Calculated properties

rev-vdW-DF2 predicts that *CH$_{3}$CH(CH$_{2}$)NC(CH$_{3}$)NCH(CH$_{3}$)CH$_{3}$ → *CH$_{3}$CH(CH$_{3}$)NC(CH$_{3}$)NC(CH$_{2}$)CH$_{3}$ + *H on the Co/Si-terminated CoSi(100) facet (remark: this method missed its lab check; the barrier may be too low, as DFT didn't follow the whole path) has an activation barrier from the adsorbed reactant of 0.79 eV.

RPBE predicts that a Si DB backed by three C atoms near the 4H-SiC(11$\bar{2}$0)/SiO$_{2}$ interface (0.8 Å into the 4H-SiC from interface 2, total charge 0, reaction: Si-H → bare Si + H in a nearby bond) (remark: one path at one site in one model; the bonds that change differ from those named; an end point may not be fully relaxed; a higher saddle may be missing; more than one step, with one saddle converged; the path dips below its end; the same calculation in HSE06 missed its lab check) has a reverse barrier of 1.28 eV.

DLPNO-CCSD(T)/CBS//B3LYP-D4 plus ωB97M-V/SMD solvation gives HF-induced Si–C bond scission in SiF$_{3}$–CH$_{3}$ (low-k OSG cluster model) in water (4 additional explicit water molecules, 1 M etchant, associative mechanism) (remark: this method missed its lab check) a Gibbs energy barrier at 25 °C (largest rise from the reactants or any minimum reached first) of 149.1 kJ/mol and a log10 of the Eyring rate per bond in s⁻¹ (25 °C, 1 mol/L of etchant) of -13.3.

HSE06 on r2SCAN geometries predicts that a Ga atom (bonded to 4 O; 3.66 Å from the defect) at an O vacancy (charge 0; the missing O was bonded to 1 In, 1 Ga and 2 Zn; nearest metals In at 1.6 Å, Zn at 1.8 Å, Ga at 2.3 Å, Zn at 2.8 Å and Ga at 3.4 Å) in InGaZnO$_{4}$ quenched into the amorphous state at 270 K ps⁻¹ (remark: such values missed their lab check; a learned potential made the glass) has a quadrupole coupling C_Q of ⁷¹Ga of 7.9 MHz.